Simulation summary

HISS run on interstitial oxygen near the interface of SiO2 on Si3N4, site in a-SiO2 at 1.9 Å from interface no. 1, coordinated by 2 Si in the +2 state and by 2 Si in the -2 state (remark: one site in one model; shallow levels aren't counted; includes a wider rearrangement of the stack; the defect moves or rebonds away from this site) finished: lowest-formation-energy charge state with the Fermi level at the valence band edge of amorphous Si3N4 = 2 e, equilibrium defect charge in the n-type limit, EF = EC of amorphous Si3N4 = -2 e